Simulation summary

Ti3Ni4 in R-3, Zr substituting for Ni (8-fold site), 6.25% Zr | vdW-DF2 | D(E) averaged from about 0.4 eV below to about 0.4 eV above EF: 1.000 states/eV per atom
tetragonal CuAl6 in I4/mmm, Co on the Cu site (CoCu), 1 in 5 | DFT-LDA | D(E) averaged from about 0.4 eV below to about 0.4 eV above EF: 0.339 states/eV per atom
hexagonal Nb4AlGeC2 in P-6m2 | r²SCAN+D3(BJ)-ATM | D(E) averaged from about 0.4 eV below to about 0.4 eV above EF: 0.394 states/eV per atom
tetragonal Zr4NiGa in I422, neutral vacant Ni site (VNi), 24-atom cell | DFT (PBEsol) | D(E) averaged from about 0.4 eV below to about 0.4 eV above EF: 1.097 states/eV per atom
rhombohedral La3Y5S8 in R-3m, neutral vacant La site (VLa), 32-atom cell | BEEF-vdW | D(E) averaged from about 0.4 eV below to about 0.4 eV above EF: 0.475 states/eV per atom
tetragonal Nb7Au in P4/mmm | r2SCAN meta-GGA | D(E) averaged from about 0.4 eV below to about 0.4 eV above EF: 0.847 states/eV per atom
cubic ordered In0.75Ga0.25Bi in P-43m, Zn on the Ga site (ZnGa), 1 in 4 | AM05 | D(E) averaged from about 0.4 eV below to about 0.4 eV above EF: 0.447 states/eV per atom
orthorhombic VNbO4 in Pmma, neutral interstitial vanadium, 24-atom cell | r2SCAN meta-GGA | D(E) averaged from about 0.4 eV below to about 0.4 eV above EF: 0.293 states/eV per atom | DOS spin polarization near EF: 49.84 % | total spin moment per cell: 11.81 μ_B | largest on-site spin moment: 2.248 μ_B
cubic SrPdSi in P213, Pt on the Pd site (PtPd), 1 in 16 | r²SCAN+SOC | D(E) averaged from about 0.4 eV below to about 0.4 eV above EF: 0.283 states/eV per atom
ε-dititanium nitride, Hf on the Ti site (HfTi), 12.5% Hf | DFT (PBEsol) | D(E) averaged from about 0.4 eV below to about 0.4 eV above EF: 0.500 states/eV per atom
hexagonal TiCoSi in P-62m | SCAN+rVV10 | D(E) averaged from about 0.4 eV below to about 0.4 eV above EF: 0.616 states/eV per atom
La2AuGa7 in P-4m2, neutral Ga-on-La antisite, 30-atom cell | TASK | D(E) averaged from about 0.4 eV below to about 0.4 eV above EF: 0.265 states/eV per atom